Relaxed structures from a DFT study of Hf on Al's site in GaAlSb2 (P-4m2)

They can include metastable forms and reference structures, such as a clean host or a free molecule. Learned potentials proposed many of the starting structures, and made any amorphous part.

A periodic cell (Al11Ga12HfSb24, charge +1), relaxed in r2SCAN+rVV10 with forces of up to 0.12 eV/Å left:
48
Lattice="-4.3383 -8.6766 -6.1288 4.3383 -8.6766 6.1288 -8.6766 4.3383 6.1288" pbc="T T T"
Al -6.541 -6.515 -3.058
Hf -2.174 -6.496 -3.029
Sb -2.181 -13.02 -1.542
Sb -6.512 -8.678 -1.528
Sb -6.508 -4.338 -1.543
Sb -2.176 -8.763 -1.448
Sb -2.162 -4.235 -1.436
Ga -8.674 -4.384 -0.035
Ga -4.386 -4.321 0.041
Ga -4.392 -8.693 0.051
Sb -0.07 -15.189 1.464
Sb -4.351 -10.867 1.54
Sb -0.006 -10.855 1.531
Sb -8.656 -6.518 1.515
Sb -4.328 -6.506 1.531
Sb 0.005 -6.5 1.525
Sb -8.626 -2.166 1.459
Sb -4.343 -2.155 1.544
Sb -0.001 -2.142 1.545
Al -10.827 -6.523 3.038
Al -6.523 -10.853 3.066
Al -2.177 -10.836 3.068
Al -6.499 -6.511 3.067
Al -2.159 -6.494 3.066
Al -6.501 -2.171 3.091
Al -2.17 -2.174 3.08
Sb -6.515 -13.021 4.593
Sb -6.509 -8.683 4.591
Sb -2.149 -8.666 4.589
Sb 2.146 -8.674 4.589
Sb -6.5 -4.35 4.604
Sb -2.169 -4.338 4.606
Sb -6.501 0.009 4.6
Ga -0.002 -8.68 6.137
Ga -8.684 -8.637 6.09
Ga -4.326 -8.633 6.082
Ga -4.334 -4.337 6.13
Ga -0.001 -4.333 6.123
Ga -4.337 -0.006 6.127
Ga -8.633 -4.343 6.162
Ga -8.62 0.025 6.169
Sb -4.324 -6.507 7.642
Sb -0.009 -6.503 7.634
Sb -4.343 -2.171 7.646
Al -6.499 -6.489 9.162
Al -2.164 -6.508 9.188
Al -6.504 -2.169 9.185
Ga -4.354 -4.377 12.21

A periodic cell (Al11Ga12HfSb24, charge -1, atomic moments summing to 1 μB), relaxed in r2SCAN+rVV10 with forces of up to 0.10 eV/Å left:
48
Lattice="-4.3383 -8.6766 -6.1288 4.3383 -8.6766 6.1288 -8.6766 4.3383 6.1288" pbc="T T T"
Al -6.531 -6.518 -3.081
Hf -2.207 -6.492 -3.071
Al -2.16 -10.822 -3.048
Sb -2.19 -13.005 -1.563
Sb -6.492 -8.665 -1.511
Sb -6.476 -4.353 -1.549
Sb -2.16 -8.733 -1.439
Sb -2.146 -4.259 -1.433
Ga -4.33 -13.015 0.006
Ga -8.672 -8.667 -0.001
Ga 0.019 -8.703 0.046
Ga -8.641 -4.351 -0.031
Ga -4.335 -4.308 0.045
Ga 0.033 -4.285 0.048
Ga -4.335 -8.709 0.062
Sb -0.115 -15.194 1.418
Sb 0.008 -10.88 1.535
Sb -8.677 -6.504 1.518
Sb -4.342 -6.501 1.535
Sb 0.01 -6.491 1.511
Sb -8.617 -2.173 1.462
Sb -4.366 -10.879 1.564
Sb -4.344 -2.143 1.562
Sb 0.012 -2.129 1.552
Al -2.154 -6.485 3.047
Al -6.538 -10.862 3.082
Al -2.165 -10.855 3.064
Al 2.17 -10.862 3.071
Al -6.511 -6.505 3.065
Al 2.159 -6.505 3.062
Al -6.514 -2.16 3.081
Al -2.161 -2.152 3.084
Sb -6.511 -13.035 4.597
Sb -6.506 -8.674 4.589
Sb -2.141 -8.659 4.557
Sb 2.154 -8.685 4.564
Sb -6.511 -4.341 4.607
Sb -2.163 -4.332 4.605
Sb -6.509 0.013 4.607
Ga -8.699 -8.656 6.084
Ga -4.3 -8.676 6.089
Ga 0.006 -8.685 6.125
Ga -4.339 -4.348 6.129
Sb -4.352 -6.52 7.635
Sb -0.024 -6.518 7.641
Sb -4.349 -2.172 7.641
Al -2.189 -6.51 9.181
Ga -4.363 -4.37 12.214

A periodic cell (Al11Ga12HfSb24, charge -3), relaxed in r2SCAN+rVV10 with forces of up to 0.13 eV/Å left:
48
Lattice="-4.3383 -8.6766 -6.1288 4.3383 -8.6766 6.1288 -8.6766 4.3383 6.1288" pbc="T T T"
Al -2.205 -10.783 -3.051
Al -6.542 -6.538 -3.063
Hf -2.335 -6.451 -3.141
Sb -2.193 -12.985 -1.594
Sb -6.438 -4.357 -1.564
Sb -6.443 -8.669 -1.476
Sb -2.136 -8.636 -1.522
Sb -2.115 -4.31 -1.445
Ga -4.308 -13.03 0.016
Ga -8.655 -8.655 -0.005
Ga 0.006 -8.723 0.038
Ga -8.595 -4.336 -0.008
Ga -4.235 -8.704 0.096
Ga -4.286 -4.29 0.066
Sb -0.193 -15.228 1.352
Sb -0.037 -10.903 1.523
Sb -8.716 -6.508 1.525
Sb -4.378 -6.479 1.531
Sb -0.027 -6.496 1.471
Sb -8.72 -2.173 1.517
Sb -4.403 -10.902 1.555
Sb -4.401 -2.11 1.562
Sb -0.048 -2.108 1.555
Al -2.175 -6.471 3.024
Al 2.117 -6.499 3.043
Al -6.569 -10.863 3.071
Al -2.2 -10.87 3.051
Al 2.133 -10.914 3.062
Al -6.537 -6.511 3.063
Al -6.567 -2.156 3.087
Al -2.211 -2.139 3.099
Sb -2.131 -8.655 4.511
Sb 2.149 -8.708 4.514
Sb -6.482 -13.03 4.584
Sb -6.497 -8.68 4.579
Sb -6.51 -4.347 4.601
Sb -2.156 -4.336 4.603
Sb -6.504 0.025 4.595
Ga -8.691 -8.662 6.074
Ga -4.269 -8.704 6.101
Ga 0.017 -8.675 6.107
Ga -4.335 -4.363 6.138
Ga -8.62 0.067 6.196
Sb -4.388 -6.533 7.635
Sb -0.038 -6.53 7.639
Sb -4.382 -2.167 7.622
Al -2.212 -6.498 9.168
Ga -4.347 -4.407 12.172

A periodic cell (Al11Ga12HfSb24, charge -3, atomic moments summing to 1 μB), relaxed in r2SCAN+rVV10 with forces of up to 0.11 eV/Å left:
48
Lattice="-4.3383 -8.6766 -6.1288 4.3383 -8.6766 6.1288 -8.6766 4.3383 6.1288" pbc="T T T"
Hf -2.514 -6.446 -3.212
Al -2.17 -10.74 -3.045
Al -6.524 -6.53 -3.043
Sb -2.188 -12.954 -1.598
Sb -6.453 -8.671 -1.47
Sb -2.116 -8.581 -1.535
Sb -6.423 -4.362 -1.533
Sb -2.111 -4.352 -1.468
Ga -4.291 -13.032 0.037
Ga -8.654 -8.652 0.018
Ga 0.006 -8.706 0.041
Ga -8.581 -4.278 0.044
Ga -4.23 -8.711 0.059
Ga -4.253 -4.308 0.068
Ga 0.026 -4.26 0.081
Sb -0.344 -15.244 1.21
Sb -0.009 -10.912 1.518
Sb -8.678 -6.494 1.546
Sb 0.033 -6.487 1.502
Sb -4.349 -10.888 1.58
Sb -4.334 -6.506 1.555
Sb -8.749 -2.155 1.642
Sb -4.362 -2.129 1.59
Sb -0.003 -2.083 1.569
Al -2.126 -6.493 3.046
Al 2.14 -10.954 3.053
Al -6.519 -10.862 3.083
Al -2.147 -10.886 3.07
Al -6.496 -6.501 3.078
Al 2.162 -6.492 3.071
Al -6.534 -2.133 3.101
Al -2.171 -2.134 3.102
Sb -2.123 -8.679 4.543
Sb 2.126 -8.738 4.488
Sb -6.46 -13.03 4.602
Sb -6.464 -8.676 4.588
Sb -6.499 -4.329 4.611
Sb -2.129 -4.334 4.605
Sb -6.507 0.028 4.633
Ga -8.673 -8.642 6.045
Ga -4.26 -8.749 6.143
Ga 0.026 -8.689 6.128
Ga -4.318 -4.362 6.135
Sb -4.372 -6.539 7.646
Sb -4.34 -2.172 7.648
Sb -0.037 -6.54 7.674
Al -2.21 -6.505 9.192
Ga -4.362 -4.443 12.115

A periodic cell (Al11Ga12HfSb24, charge -2, atomic moments summing to 0.6 μB), relaxed in r2SCAN+rVV10 with forces of up to 0.12 eV/Å left:
48
Lattice="-4.3383 -8.6766 -6.1288 4.3383 -8.6766 6.1288 -8.6766 4.3383 6.1288" pbc="T T T"
Al -2.168 -10.813 -3.051
Al -6.542 -6.528 -3.069
Hf -2.286 -6.465 -3.072
Sb -2.177 -12.995 -1.564
Sb -6.452 -4.355 -1.561
Sb -6.464 -8.664 -1.493
Sb -2.139 -8.692 -1.488
Sb -2.112 -4.266 -1.444
Ga -4.313 -13.019 0.013
Ga -8.66 -8.66 -0.002
Ga 0.016 -8.716 0.045
Ga -8.61 -4.325 -0.016
Ga -4.301 -4.309 0.049
Ga -4.28 -8.701 0.078
Sb -0.149 -15.217 1.412
Sb -0.006 -10.892 1.543
Sb -8.693 -6.502 1.522
Sb 0.007 -6.495 1.502
Sb -8.694 -2.172 1.533
Sb -4.372 -10.885 1.568
Sb -4.357 -6.489 1.552
Sb -4.373 -2.138 1.567
Sb -0.013 -2.115 1.572
Al -2.15 -6.478 3.038
Al -6.545 -10.864 3.069
Al -2.17 -10.862 3.06
Al -6.525 -6.505 3.065
Al 2.156 -6.501 3.059
Al -6.539 -2.16 3.089
Al -2.184 -2.145 3.093
Sb -2.133 -8.659 4.533
Sb -6.485 -13.031 4.582
Sb -6.497 -8.679 4.571
Sb 2.158 -8.694 4.553
Sb -6.509 -4.344 4.607
Sb -2.152 -4.333 4.603
Sb -6.504 0.019 4.601
Ga -8.671 -8.67 6.089
Ga -4.284 -8.71 6.095
Ga 0.01 -8.685 6.119
Ga -4.332 -4.36 6.132
Ga -8.622 0.064 6.195
Sb -4.363 -6.534 7.633
Sb -0.036 -6.525 7.644
Sb -4.358 -2.172 7.63
Al -6.508 -6.532 9.19
Al -2.201 -6.505 9.176
Ga -4.334 -4.384 12.195

A periodic cell (Al11Ga12HfSb24, charge -2, atomic moments summing to 1.4 μB), relaxed in r2SCAN+rVV10 with forces of up to 0.14 eV/Å left:
48
Lattice="-4.3383 -8.6766 -6.1288 4.3383 -8.6766 6.1288 -8.6766 4.3383 6.1288" pbc="T T T"
Hf -2.352 -6.487 -3.192
Al -2.15 -10.74 -3.015
Al -6.537 -6.536 -3.049
Sb -2.189 -12.969 -1.577
Sb -6.475 -8.674 -1.477
Sb -2.107 -8.598 -1.466
Sb -6.454 -4.367 -1.531
Sb -2.11 -4.374 -1.467
Ga -4.324 -13.032 0.013
Ga -8.676 -8.663 0.01
Ga -4.275 -8.709 0.048
Ga -8.621 -4.339 -0.005
Ga -4.279 -4.298 0.037
Ga 0.023 -8.72 0.073
Ga 0.015 -4.248 0.089
Sb -0.235 -15.212 1.32
Sb -8.678 -6.5 1.54
Sb -4.331 -6.497 1.514
Sb 0.036 -6.489 1.495
Sb -8.657 -2.17 1.515
Sb -4.366 -10.892 1.558
Sb 0.001 -10.912 1.552
Sb -4.346 -2.134 1.581
Sb 0.026 -2.074 1.582
Al -2.137 -6.488 3.028
Al -6.53 -10.867 3.084
Al -2.178 -10.878 3.073
Al 2.161 -10.934 3.082
Al -6.489 -6.499 3.062
Al 2.154 -6.497 3.076
Al -6.527 -2.139 3.094
Al -2.159 -2.133 3.093
Sb 2.14 -8.717 4.532
Sb -6.49 -13.039 4.601
Sb -6.494 -8.674 4.585
Sb -2.128 -8.664 4.551
Sb -6.518 -4.336 4.606
Sb -2.154 -4.333 4.596
Sb -6.53 0.022 4.63
Ga -4.287 -8.698 6.096
Ga 0.014 -8.69 6.136
Ga -8.694 -8.641 6.071
Ga -4.339 -4.351 6.12
Sb -4.366 -6.529 7.632
Sb -4.352 -2.175 7.649
Sb -0.031 -6.529 7.657
Al -2.205 -6.518 9.182
Ga -4.365 -4.398 12.17

A periodic cell (Al11Ga12HfSb24, atomic moments summing to 0.6 μB), relaxed in r2SCAN+rVV10 with forces of up to 0.15 eV/Å left:
48
Lattice="-4.3383 -8.6766 -6.1288 4.3383 -8.6766 6.1288 -8.6766 4.3383 6.1288" pbc="T T T"
Al -6.517 -6.519 -3.074
Hf -2.18 -6.492 -3.033
Sb -6.483 -4.348 -1.558
Sb -2.173 -13.005 -1.55
Sb -6.493 -8.669 -1.519
Sb -2.162 -8.752 -1.45
Sb -2.144 -4.239 -1.438
Ga -8.652 -4.358 -0.051
Ga -4.33 -13.008 -0.005
Ga 0.028 -8.695 0.04
Ga -4.355 -4.312 0.037
Ga -4.354 -8.698 0.057
Sb -0.061 -15.194 1.45
Sb 0.006 -10.868 1.533
Sb -8.665 -6.503 1.503
Sb -4.335 -6.497 1.536
Sb 0.021 -6.492 1.518
Sb -8.635 -2.169 1.454
Sb -4.353 -10.872 1.554
Sb -4.357 -2.149 1.555
Sb 0.002 -2.127 1.559
Al -10.823 -6.503 3.047
Al -2.147 -6.483 3.048
Al -6.528 -10.861 3.066
Al -2.165 -10.845 3.062
Al -6.509 -6.503 3.059
Al -6.524 -2.167 3.086
Al -2.173 -2.159 3.081
Sb -6.508 -13.035 4.579
Sb -6.505 -8.677 4.573
Sb -2.137 -8.659 4.56
Sb 2.159 -8.683 4.576
Sb -6.512 -4.345 4.605
Sb -2.163 -4.333 4.601
Sb -6.509 0.011 4.597
Ga -8.675 -8.654 6.087
Ga -4.308 -8.664 6.068
Ga 0.004 -8.686 6.125
Ga -4.337 -4.344 6.124
Ga -4.335 0.004 6.118
Ga -8.629 0.048 6.176
Sb -4.328 -6.522 7.627
Sb 0 -6.511 7.63
Sb -4.341 -2.17 7.634
Al -6.49 -6.506 9.166
Al -2.165 -6.515 9.17
Al -6.499 -2.165 9.187
Ga -4.344 -4.367 12.207

A periodic cell (Al23Ga24HfSb48, charge -1, atomic moments summing to 1.1 μB), relaxed in r2SCAN+rVV10:
96
Lattice="8.6766 0 -12.2576 4.3383 13.0149 -6.1288 8.6766 4.3383 12.2576" pbc="T T T"
Al 10.851 10.843 -15.313
Sb 10.85 8.676 -13.775
Sb 10.857 13.014 -13.777
Sb 15.182 12.931 -13.719
Ga 8.684 8.667 -12.252
Ga 8.688 13.012 -12.257
Ga 13.014 8.667 -12.247
Ga 13.003 12.994 -12.21
Sb 8.595 2.165 -10.806
Sb 8.68 6.504 -10.727
Sb 13.025 6.503 -10.728
Sb 8.68 10.846 -10.734
Sb 13.014 10.823 -10.701
Sb 17.356 15.188 -10.71
Hf 10.83 2.185 -9.173
Al 6.515 6.509 -9.19
Al 10.852 6.53 -9.204
Al 6.518 10.837 -9.193
Al 10.843 10.835 -9.198
Al 15.188 10.841 -9.171
Al 15.193 15.188 -9.174
Sb 6.512 4.344 -7.655
Sb 6.515 13.012 -7.663
Sb 10.868 13.012 -7.685
Sb 10.851 4.446 -7.555
Sb 6.516 8.679 -7.643
Sb 10.841 8.689 -7.648
Sb 15.185 8.677 -7.634
Sb 15.191 13.021 -7.639
Ga 8.708 12.996 -6.167
Ga 4.353 4.33 -6.121
Ga 8.649 4.35 -6.077
Ga 13.049 4.369 -6.073
Ga 4.349 8.678 -6.119
Ga 8.682 8.681 -6.116
Ga 13.009 8.681 -6.122
Ga 13.014 13.027 -6.133
Ga 17.362 13.013 -6.123
Sb 4.347 2.167 -4.595
Sb 8.685 2.17 -4.573
Sb 4.344 6.51 -4.603
Sb 8.671 6.529 -4.574
Sb 13.027 6.54 -4.561
Sb 4.334 10.858 -4.6
Sb 8.682 10.86 -4.597
Sb 13.006 10.866 -4.612
Sb 17.358 10.851 -4.596
Sb 13.027 15.191 -4.587
Sb 17.359 15.187 -4.596
Al 2.178 2.166 -3.066
Al 6.513 2.174 -3.065
Al 2.177 6.51 -3.068
Al 6.503 6.523 -3.061
Al 6.507 10.823 -3.071
Al 10.848 10.852 -3.061
Al 15.175 10.866 -3.083
Al 15.195 15.184 -3.051
Al 10.845 6.515 -3.044
Al 15.198 6.52 -3.049
Al 10.86 15.185 -3.044
Sb 15.161 4.324 -1.555
Sb 2.173 4.344 -1.539
Sb 10.846 4.345 -1.506
Sb 6.524 4.356 -1.546
Sb 6.504 8.673 -1.507
Sb 10.84 8.691 -1.508
Sb 15.163 8.712 -1.543
Sb 10.845 13.015 -1.512
Sb 15.188 13.016 -1.513
Ga 4.36 4.349 -0.034
Ga 8.672 4.334 0.006
Ga 13.019 4.338 0.006
Ga 8.672 8.681 0.016
Ga 13.014 8.676 0.008
Ga 17.336 8.699 -0.044
Ga 8.694 12.997 0.038
Ga 13.018 13.012 0.004
Sb 4.401 2.165 1.472
Sb 8.67 6.51 1.53
Sb 12.994 6.511 1.541
Sb 13.02 10.85 1.535
Sb 13.025 15.184 1.531
Sb 8.694 10.841 1.569
Al 6.509 6.513 3.071
Al 10.83 6.506 3.077
Al 15.164 6.502 3.072
Al 10.866 10.838 3.09
Al 10.85 15.165 3.056
Sb 10.85 4.342 4.618
Sb 6.509 4.351 4.615
Sb 10.857 8.672 4.625
Sb 10.857 13.018 4.619
Ga 8.681 4.337 6.137
Ga 8.682 8.673 6.14
Ga 12.993 17.325 6.079
Sb 8.682 6.511 7.667

A periodic cell (Al23Ga24HfSb48, atomic moments summing to 0.5 μB), relaxed in r2SCAN+rVV10:
96
Lattice="8.6766 0 -12.2576 4.3383 13.0149 -6.1288 8.6766 4.3383 12.2576" pbc="T T T"
Al 10.853 10.842 -15.322
Sb 10.856 8.675 -13.784
Sb 10.858 13.009 -13.778
Sb 15.187 12.93 -13.705
Ga 8.69 8.671 -12.259
Ga 13.02 8.677 -12.256
Ga 8.687 13.013 -12.259
Ga 12.996 12.992 -12.205
Sb 8.589 2.171 -10.813
Sb 8.689 6.508 -10.731
Sb 13.027 6.509 -10.739
Sb 8.68 10.846 -10.739
Sb 13.013 10.821 -10.7
Sb 17.357 15.19 -10.719
Hf 10.847 2.176 -9.194
Al 6.52 6.504 -9.194
Al 10.86 6.531 -9.204
Al 6.515 10.835 -9.2
Al 10.842 10.837 -9.196
Al 15.187 10.842 -9.171
Sb 6.518 4.342 -7.652
Sb 6.518 8.674 -7.653
Sb 10.85 8.688 -7.651
Sb 6.517 13.01 -7.67
Sb 10.867 13.013 -7.683
Sb 10.858 4.43 -7.567
Sb 15.186 8.673 -7.642
Sb 15.187 13.021 -7.642
Ga 8.706 12.987 -6.172
Ga 4.352 4.332 -6.126
Ga 8.655 4.361 -6.08
Ga 13.049 4.377 -6.069
Ga 4.351 8.675 -6.129
Ga 8.686 8.675 -6.128
Ga 13.016 8.679 -6.125
Ga 13.013 13.024 -6.129
Ga 17.36 13.016 -6.128
Sb 4.347 2.168 -4.604
Sb 8.686 2.175 -4.588
Sb 4.345 6.509 -4.611
Sb 8.671 6.534 -4.575
Sb 13.031 6.545 -4.556
Sb 8.685 10.849 -4.607
Sb 4.341 10.851 -4.609
Sb 13.014 10.858 -4.612
Sb 17.358 10.852 -4.606
Sb 13.024 15.191 -4.596
Sb 17.358 15.186 -4.601
Al 2.176 2.165 -3.074
Al 6.514 2.17 -3.072
Al 10.853 2.172 -3.051
Al 2.177 6.51 -3.075
Al 6.503 6.521 -3.063
Al 6.514 10.822 -3.074
Al 10.85 10.845 -3.065
Al 15.183 10.86 -3.078
Al 15.192 15.182 -3.055
Al 10.845 6.51 -3.045
Al 15.205 6.52 -3.049
Al 10.863 15.184 -3.044
Sb 2.178 4.341 -1.544
Sb 6.527 4.347 -1.55
Sb 10.848 4.34 -1.507
Sb 15.169 4.327 -1.549
Sb 6.511 8.673 -1.515
Sb 10.848 8.685 -1.513
Sb 15.174 8.702 -1.538
Sb 10.84 13.009 -1.517
Sb 15.19 13.014 -1.515
Ga 8.673 4.338 0.006
Ga 13.022 4.338 0.006
Ga 4.364 4.36 -0.041
Ga 8.679 8.683 0.01
Ga 13.02 8.678 0.008
Ga 17.347 8.708 -0.042
Ga 13.016 13.013 -0.001
Ga 8.7 12.989 0.051
Sb 4.423 2.166 1.449
Sb 8.678 6.513 1.525
Sb 13.005 6.511 1.533
Sb 13.026 10.852 1.529
Sb 13.021 15.185 1.522
Sb 8.694 10.831 1.572
Al 6.512 6.509 3.064
Al 10.841 6.504 3.074
Al 15.165 6.502 3.077
Al 10.871 10.835 3.087
Al 10.851 15.168 3.057
Sb 6.503 4.349 4.613
Sb 10.852 4.338 4.615
Sb 10.857 8.669 4.621
Sb 10.855 13.015 4.613
Ga 8.679 4.337 6.13
Ga 8.681 8.675 6.133
Ga 13.001 17.325 6.08
Sb 8.682 6.509 7.654

A periodic cell (Al23Ga24HfSb48, charge +1), relaxed in r2SCAN+rVV10:
96
Lattice="8.6766 0 -12.2576 4.3383 13.0149 -6.1288 8.6766 4.3383 12.2576" pbc="T T T"
Sb 10.848 8.677 -13.783
Sb 10.834 13.011 -13.784
Sb 15.183 12.928 -13.701
Ga 8.681 8.683 -12.264
Ga 13.014 8.682 -12.263
Ga 12.964 13.005 -12.22
Sb 8.585 2.17 -10.814
Sb 8.674 6.518 -10.736
Sb 13.017 6.515 -10.737
Sb 8.676 10.846 -10.739
Sb 13.009 10.833 -10.721
Sb 17.351 15.186 -10.726
Hf 10.842 2.169 -9.192
Al 10.845 6.547 -9.209
Al 10.838 10.841 -9.197
Al 15.185 10.85 -9.188
Sb 6.502 4.344 -7.659
Sb 6.509 8.681 -7.653
Sb 15.189 8.68 -7.651
Sb 6.508 13.012 -7.668
Sb 10.862 13.01 -7.67
Sb 15.188 13.018 -7.652
Sb 10.849 4.435 -7.574
Sb 10.848 8.689 -7.644
Ga 8.688 12.971 -6.171
Ga 4.34 4.337 -6.127
Ga 8.631 4.352 -6.093
Ga 13.066 4.355 -6.092
Ga 4.343 8.673 -6.131
Ga 8.676 8.674 -6.135
Ga 13.023 8.683 -6.132
Ga 13.019 13.021 -6.13
Ga 17.357 13.015 -6.13
Sb 4.34 2.169 -4.609
Sb 8.672 2.172 -4.596
Sb 4.338 6.506 -4.61
Sb 8.676 6.524 -4.593
Sb 13.019 6.527 -4.592
Sb 4.337 10.84 -4.607
Sb 8.681 10.84 -4.608
Sb 17.349 10.848 -4.61
Sb 13.011 10.854 -4.615
Sb 13.03 15.186 -4.603
Sb 17.357 15.181 -4.606
Al 6.499 2.173 -3.063
Al 10.843 2.173 -3.056
Al 6.501 6.516 -3.07
Al 10.846 6.511 -3.055
Al 15.193 6.517 -3.062
Al 6.509 10.817 -3.079
Al 10.85 10.844 -3.067
Al 15.179 10.863 -3.077
Al 19.52 10.855 -3.076
Al 15.194 15.188 -3.06
Al 19.522 15.181 -3.066
Al 10.877 15.186 -3.049
Sb 2.167 4.345 -1.54
Sb 6.521 4.349 -1.538
Sb 10.845 4.343 -1.519
Sb 15.166 4.335 -1.541
Sb 6.507 8.67 -1.52
Sb 10.847 8.682 -1.52
Sb 15.168 8.695 -1.539
Sb 10.854 13.01 -1.524
Sb 15.188 13.019 -1.524
Ga 8.677 4.339 0.005
Ga 13.013 4.335 0.006
Ga 4.346 4.384 -0.043
Ga 8.68 8.678 -0.001
Ga 13.014 8.679 0.005
Ga 17.341 8.724 -0.041
Ga 8.721 13.004 0.04
Ga 13.023 13.013 0
Sb 4.423 2.17 1.445
Sb 8.674 6.509 1.52
Sb 12.993 6.508 1.522
Sb 8.686 10.831 1.542
Sb 13.015 10.847 1.523
Sb 13.012 15.181 1.518
Al 6.51 6.518 3.06
Al 10.833 6.511 3.07
Al 15.146 6.507 3.074
Al 10.856 10.844 3.076
Al 15.182 10.854 3.062
Al 10.849 15.175 3.061
Al 15.182 15.179 3.054
Sb 6.52 4.349 4.601
Sb 10.845 4.342 4.605
Sb 10.85 8.676 4.612
Sb 10.849 13.015 4.608
Ga 8.683 4.338 6.132
Ga 13.008 4.338 6.13
Ga 8.681 8.678 6.131
Ga 13.001 17.309 6.085
Sb 8.678 6.508 7.651
Al 10.848 6.509 9.185

A periodic cell (Al23Ga24HfSb48, atomic moments summing to 0.6 μB), relaxed in r2SCAN+rVV10:
96
Lattice="8.6766 0 -12.2576 4.3383 13.0149 -6.1288 8.6766 4.3383 12.2576" pbc="T T T"
Al 10.857 10.845 -15.322
Sb 10.855 8.677 -13.78
Sb 10.856 13.011 -13.779
Sb 15.19 12.934 -13.704
Ga 8.683 8.673 -12.262
Ga 13.021 8.673 -12.254
Ga 8.684 13.011 -12.262
Ga 12.999 12.997 -12.214
Sb 8.598 2.173 -10.814
Sb 8.686 6.509 -10.734
Sb 13.02 6.501 -10.736
Sb 8.683 10.841 -10.74
Sb 13.016 10.824 -10.713
Sb 17.355 15.182 -10.723
Hf 10.842 2.174 -9.185
Al 6.518 6.509 -9.191
Al 10.853 6.531 -9.197
Al 10.847 10.833 -9.194
Al 15.187 10.845 -9.174
Sb 6.518 4.34 -7.65
Sb 6.515 8.678 -7.653
Sb 6.515 13.008 -7.667
Sb 10.87 13.007 -7.678
Sb 10.857 4.426 -7.572
Sb 10.85 8.684 -7.64
Sb 15.19 8.673 -7.641
Sb 15.19 13.019 -7.644
Ga 8.704 12.992 -6.169
Ga 4.351 4.336 -6.126
Ga 8.661 4.363 -6.088
Ga 13.046 4.365 -6.077
Ga 4.349 8.678 -6.128
Ga 8.681 8.675 -6.126
Ga 13.021 8.679 -6.121
Ga 13.018 13.025 -6.128
Ga 17.362 13.015 -6.127
Sb 4.349 2.165 -4.612
Sb 8.681 2.174 -4.593
Sb 4.347 6.509 -4.608
Sb 8.675 6.53 -4.578
Sb 13.023 6.532 -4.569
Sb 4.346 10.848 -4.61
Sb 8.686 10.847 -4.609
Sb 17.357 10.85 -4.604
Sb 13.008 10.858 -4.613
Sb 13.024 15.187 -4.593
Sb 17.365 15.181 -4.601
Al 2.18 2.167 -3.071
Al 6.511 2.172 -3.067
Al 10.851 2.174 -3.052
Al 2.177 6.513 -3.07
Al 6.507 6.526 -3.058
Al 15.199 6.521 -3.053
Al 6.515 10.831 -3.073
Al 10.848 10.849 -3.06
Al 15.177 10.864 -3.081
Al 15.197 15.188 -3.06
Al 10.846 6.516 -3.042
Al 10.863 15.185 -3.046
Sb 2.175 4.342 -1.539
Sb 10.851 4.342 -1.512
Sb 15.168 4.329 -1.549
Sb 6.534 4.351 -1.545
Sb 6.513 8.681 -1.512
Sb 10.849 8.687 -1.508
Sb 15.172 8.703 -1.544
Sb 10.847 13.012 -1.513
Sb 15.188 13.018 -1.525
Ga 8.68 4.338 0.01
Ga 13.022 4.336 0.008
Ga 4.364 4.357 -0.04
Ga 8.681 8.681 0.015
Ga 13.022 8.678 0.009
Ga 17.34 8.709 -0.042
Ga 8.702 12.991 0.047
Ga 13.021 13.008 -0.001
Sb 4.419 2.167 1.453
Sb 8.672 6.507 1.53
Sb 13.008 6.506 1.53
Sb 13.024 10.846 1.531
Sb 13.015 15.176 1.52
Sb 8.694 10.83 1.565
Al 6.507 6.509 3.07
Al 10.84 6.508 3.069
Al 15.17 6.507 3.073
Al 10.867 10.836 3.088
Al 10.847 15.171 3.058
Al 15.188 15.179 3.055
Sb 6.51 4.343 4.615
Sb 10.848 4.341 4.609
Sb 10.855 8.668 4.62
Sb 10.856 13.014 4.612
Ga 8.681 4.335 6.133
Ga 8.683 8.676 6.138
Ga 12.999 17.33 6.084
Sb 8.683 6.505 7.655

A periodic cell (Al11Ga12HfSb24, charge +1), relaxed in HSE06 with forces of up to 0.18 eV/Å left:
48
Lattice="-4.3383 -8.6766 -6.1288 4.3383 -8.6766 6.1288 -8.6766 4.3383 6.1288" pbc="T T T"
Al -6.549 -6.515 -3.056
Hf -2.171 -6.497 -3.034
Sb -2.186 -13.022 -1.543
Sb -6.517 -8.678 -1.531
Sb -6.505 -4.338 -1.548
Sb -2.173 -8.796 -1.431
Sb -2.166 -4.203 -1.422
Ga -8.675 -4.392 -0.043
Ga -4.4 -8.693 0.054
Ga -4.393 -4.322 0.052
Sb -0.103 -15.186 1.443
Sb -8.584 -2.169 1.439
Sb -4.348 -10.867 1.543
Sb -0.004 -10.856 1.538
Sb -8.659 -6.518 1.519
Sb -4.331 -6.508 1.538
Sb 0.007 -6.499 1.535
Sb -4.334 -2.151 1.545
Sb -0.001 -2.146 1.549
Al -10.829 -6.534 3.037
Al -6.521 -10.853 3.063
Al -2.176 -10.837 3.067
Al -6.502 -6.507 3.066
Al -2.159 -6.496 3.067
Al -6.485 -2.169 3.093
Al -2.168 -2.174 3.082
Sb -6.515 -13.022 4.583
Sb -6.509 -8.681 4.582
Sb -2.152 -8.668 4.582
Sb 2.147 -8.668 4.588
Sb -6.5 -4.347 4.6
Sb -2.169 -4.339 4.6
Sb -6.502 0.009 4.596
Ga -0.006 -8.677 6.135
Ga -8.687 -8.627 6.082
Ga -4.327 -8.627 6.08
Ga -4.333 -4.334 6.128
Ga -0.006 -4.336 6.128
Ga -4.34 -0.009 6.131
Ga -8.626 -4.344 6.173
Ga -8.617 0.024 6.176
Sb -4.327 -6.503 7.645
Sb -0.011 -6.506 7.64
Sb -4.341 -2.173 7.649
Al -6.498 -6.474 9.162
Al -2.166 -6.511 9.185
Al -6.5 -2.167 9.186
Ga -4.352 -4.386 12.209
